First-principles data

Crystal, Symmetry, Case, Theory, Remark, Result
GdRhSi, Pnma, "(110) surface, 7.3 Å film", PBEsol, -, density of states within about 0.2 eV of the Fermi level 0.871 states/eV per atom; spin polarisation near the Fermi level -4.92 %; largest spin moment on one atom 7.003 μB
Hf2SnSSe5, P3m1, "Al_Sn, 1 in 4", SOGGA, "doubtful: the moment doesn't fit the electron count, so bands are partly filled on this k-mesh", net spin moment of the cell 0.735 μB; largest spin moment on one atom 0.065 μB
Fe2Pd5, C2/c, "(001) surface, 3.5 Å film", EAM (force field), -, surface energy 2.02 J/m2
CdHg2STe2, C2, "Cd_S[0], 24-atom cell, from the pure elements", r2SCAN+D4, doubtful: it includes the strain energy of another functional's geometry, formation energy 1.64 eV
TiTaGe, I4/mmm, "(001) surface, 21.2 Å film", r²SCAN, -, surface energy 1.52 J/m2
Au5Ag, P-62m, "(10-10) surface, 4.3 Å film", r²SCAN, -, density of states within about 0.2 eV of the Fermi level 0.231 states/eV per atom
CdHg5STe5, Cm, "H_i[0], 36-atom cell, from the pure elements", r²SCAN, doubtful, formation energy 0.61 eV
Ag2MnGeS4, I-4, -, r²SCAN, -, largest spin moment on one atom 4.305 μB
glaserite-type K1.5Na0.5MoO4, P-3m1, "N_O (3-fold site), 1 in 24", LDA, -, net spin moment of the cell 1 μB; largest spin moment on one atom 0.687 μB
MgGa, Cmcm, "(010) surface, 9.8 Å film", TM, doubtful: it includes the strain energy of another functional's geometry, surface energy 0.89 J/m2
SnSi3CGe3, Pm, "P_Ge (site 3 of 6), 1 in 12", r2SCAN+SOC, doubtful: it includes the strain energy of another functional's geometry, substitution energy -0.11 eV
Mg3Cd2HgTe6, Cm, -, TASK, -, calculated widest gap near the Fermi level 1.915 eV; calculated gap between filled and empty levels 1.915 eV